Simulation summary

r2SCAN gives a hydroxyl's O at an O vacancy holding two H (charge +2) in amorphous In-Ga-Zn-O (In:Ga:Zn = 5:1:6) (remark: such values missed their lab check; a learned potential made the glass; some sites include a lasting rearrangement of the glass) a mean abs(C_Q) of ¹⁷O over 7 sites of 4.43 MHz, a ¹⁷O C_Q magnitude (min of 7 sites) of 2.70 MHz, an upper end of the range of ¹⁷O C_Q magnitudes across 7 sites of 6.27 MHz and a 1σ dispersion in the magnitude of C_Q (e²qQ/h) for ¹⁷O over 7 sites of 1.39 MHz.
r2SCAN+rVV10 predicts that (Ga, Lu) co-doped layered hexagonal AlN with 12.5% Ga and 12.5% Lu on the cation sites, layers held flat (stress-free, one quasi-random Al36Ga6Lu6N48 cell) (remark: not checked against measurements) has a lattice constant a of 3.373 Å and a unit-cell parameter c of 4.292 Å.
r2SCAN on HSE06 geometries gives the magnesium–magnesium complex (MgGa–MgGa) in gallium phosphide (charge -1, spin 1/2, about C2v symmetry, nucleus: Ga with 4 P at 2.31 to 2.37 Å, 2.31 Å from the atom with the most spin, mean of 2 alike) (remark: probably depends on the cell's size) a ∫(ρ↑ − ρ↓) dV over the atom's Voronoi cell of -0.001 electrons.
r2SCAN-D4//ωB97X-D3(BJ) gives the gas-phase dissociative ionization e⁻ + SnF(hmds) → SnF + hmds⁺ (rearranged) + 2 e⁻ (hmds: bis(trimethylsilyl)amido) (remark: not checked against measurements) a minimum energy thermochemically required for the reaction at 0 K of 9.18 eV.